First-principles data

crystal & symmetry & case & theory & result \\
\hline
LaAu$_4$Sb & F-43m & neutral B in an interstitial position, supercell size: 24 atoms & r2SCAN & density of states within about 0.4 eV of the Fermi level 0.359 states/eV per atom \\
NbMo$_3$Se$_6$Te$_2$ & P3m1 & I incorporated on the Te sublattice (site 1 of 2), sublattice concentration 1/8 & rVV10 & density of states within about 0.4 eV of the Fermi level 0.373 states/eV per atom \\
Ba$_2$NiBiO$_6$ & Fm-3m & - & r2SCAN & lattice constant a 8.167 Å \\
LuH2Br & R-3m & - & r2SCAN+D4+SOC & calculated band gap 1.80 eV \\